## Sn3CdO4 (space group R-3m)
r²SCAN results
formation energy: -0.88 eV/atom

## HfZr2STe5 (space group Cm), +0.5% biaxial strain in the (001) plane
rev-vdW-DF2 results
volume: 29.3 Å³/atom